Simulation summary

compound, space group, case, functional, remark, "defect-induced change in the 2p binding energy of one aluminum atom 4.4 Å from the center of the defect (initial-state model, relative to the perfect crystal) [eV]"
wurtzite AlN, P63mc, "P on N's site, charge +4", DFT-r2SCAN, "such values missed their lab check, which had only other elements; metastable, as the same atoms form a lower defect; an unsure alignment", 2.18